DFT results

Within LAK on r2SCAN geometries, a Zn atom (bonded to 4 O; 3.95 Å from the defect) at an O vacancy holding two H (charge 0; as two H on metals; the missing O was bonded to 2 In, 1 Ga and 1 Zn; nearest metals In at 2.1 Å, Zn at 2.2 Å, Ga at 2.3 Å, In at 2.6 Å and Zn at 3.0 Å) in InGaZnO$_4$ in the amorphous phase (remark: such values missed their lab check; a learned potential made the glass) is found to have a quadrupole coupling C_Q of ⁶⁷Zn of 23.1 MHz.